* Pb8Se3S3 [No. 12]: DFT-r2SCAN (remark: doubtful: the cell and its end members may not have kept one structure) energy of mixing from Pb4S3 and Pb4Se3 in the R-3m structure 3.004 meV/atom